DFT results

When Y3Co7Ru2 in R-3m is calculated with r²SCAN+rVV10 (remark: doubtful: it includes the strain energy of another functional's geometry), the formation energy from the elements is -0.1 eV atom⁻¹.

We ran r²SCAN on Ag₂P₄Pb₃Zn₂ in P-3m1 and found that its formation energy from the elements is 0.0 eV atom⁻¹.